formula  space group  case  method  remark  electron affinity χ [eV]
WSeTe  P-3m1, No. 164  2D sheet, thickness of 3 layers  DFT-LDA  doubtful  4.1